Simulation summary

When the 197Au Mössbauer spectrum of Y3Pt2AuZn3 (space group P-62m) is calculated with r2SCAN, the ΔE_Q(Au) is 0.63 mm/s, the electric field gradient V_zz at Au is 5.93 ×10²¹ V/m² and the EFG asymmetry parameter η at the Au site is 0.00.